Simulation summary

gaseous ScCl3(py), name: trichloro(pyridine)scandium
functional: binary-encounter-Bethe (BEB) theory on Hartree-Fock orbitals with an ωB97M-V threshold
remark: not checked against measurements
total electron-impact ionization cross section Q_ion(100 eV): 22.7 Å²
total electron-impact ionization cross section Q_ion(200 eV): 18.0 Å²
total electron-impact ionization cross section Q_ion(500 eV): 10.6 Å²
total electron-impact ionization cross section Q_ion(1000 eV): 6.40 Å²

gaseous NH2F, name: fluoroamine
functional: binary-encounter-Bethe (BEB) theory on G0W0 levels//ωB97X-D3(BJ)
remark: not checked against measurements
total electron-impact ionization cross section Q_ion(100 eV): 3.88 Å²
total electron-impact ionization cross section Q_ion(200 eV): 3.42 Å²
total electron-impact ionization cross section Q_ion(500 eV): 2.18 Å²
total electron-impact ionization cross section Q_ion(1000 eV): 1.37 Å²

gaseous BMe2(tBu), name: (tert-butyl)dimethylborane
functional: binary-encounter-Bethe (BEB) theory on G0W0 levels//ωB97X-D3(BJ)
remark: not checked against measurements
total electron-impact ionization cross section Q_ion(100 eV): 19.8 Å²
total electron-impact ionization cross section Q_ion(200 eV): 15.5 Å²
total electron-impact ionization cross section Q_ion(500 eV): 8.93 Å²
total electron-impact ionization cross section Q_ion(1000 eV): 5.38 Å²

gaseous AsH2(NCO), name: (isocyanato)arsine
functional: binary-encounter-Bethe (BEB) theory on G0W0 levels//ωB97X-D3(BJ)
remark: not checked against measurements
total electron-impact ionization cross section Q_ion(100 eV): 8.92 Å²
total electron-impact ionization cross section Q_ion(200 eV): 7.18 Å²
total electron-impact ionization cross section Q_ion(500 eV): 4.26 Å²
total electron-impact ionization cross section Q_ion(1000 eV): 2.59 Å²

gaseous InH3(C2H4), name: (ethylene)trihydridoindium
functional: binary-encounter-Bethe (BEB) theory on G0W0 levels//ωB97X-D3(BJ)
remark: not checked against measurements
total electron-impact ionization cross section Q_ion(100 eV): 10.9 Å²
total electron-impact ionization cross section Q_ion(200 eV): 8.68 Å²
total electron-impact ionization cross section Q_ion(500 eV): 5.20 Å²
total electron-impact ionization cross section Q_ion(1000 eV): 3.20 Å²

gaseous SiFBr2I, name: dibromofluoroiodosilane
functional: binary-encounter-Bethe (BEB) theory on G0W0 levels//ωB97X-D3(BJ)
remark: not checked against measurements
total electron-impact ionization cross section Q_ion(100 eV): 15.8 Å²
total electron-impact ionization cross section Q_ion(200 eV): 12.0 Å²
total electron-impact ionization cross section Q_ion(500 eV): 6.83 Å²
total electron-impact ionization cross section Q_ion(1000 eV): 4.09 Å²

gaseous GeMe4, name: tetramethylgermane
functional: binary-encounter-Bethe (BEB) theory on G0W0 levels//ωB97X-D3(BJ)
remark: not checked against measurements
total electron-impact ionization cross section Q_ion(100 eV): 16.0 Å²
total electron-impact ionization cross section Q_ion(200 eV): 12.3 Å²
total electron-impact ionization cross section Q_ion(500 eV): 7.05 Å²
total electron-impact ionization cross section Q_ion(1000 eV): 4.22 Å²

gaseous N2H2, name: diazene
functional: binary-encounter-Bethe (BEB) theory on G0W0 levels//ωB97X-D3(BJ)
remark: not checked against measurements
total electron-impact ionization cross section Q_ion(100 eV): 4.28 Å²
total electron-impact ionization cross section Q_ion(200 eV): 3.55 Å²
total electron-impact ionization cross section Q_ion(500 eV): 2.16 Å²
total electron-impact ionization cross section Q_ion(1000 eV): 1.32 Å²